DFT results

Within PET-OMAD-S (machine-learned potential), InAl2SbAs2 in I-4m2 is found to have a shear modulus (Hill average) of 28.92 GPa, a Young's modulus (Hill average) of 74.12 GPa, an elastic constant C11 of 103.0 GPa, an elastic constant C12 of 23.21 GPa, an elastic constant C13 of 43.67 GPa and an elastic constant C33 of 82.01 GPa.
Within PBEsol, CsI in Fm-3m is found to have a shear modulus (Hill average) of 4.48 GPa, a Young's modulus (Hill average) of 11.71 GPa, an elastic constant C11 of 25.05 GPa, an elastic constant C12 of 2.60 GPa, an elastic constant C44 of 2.15 GPa and a highest zone-centre vibration of the computed cell of 64.70 cm⁻¹. Measurements on CsI (CsCl type, Pm-3m) find a shear modulus of 7.3 GPa. Measurements on CsI (cubic, Pm-3m) find a Young's modulus of 18 GPa (polycrystal, 293 K).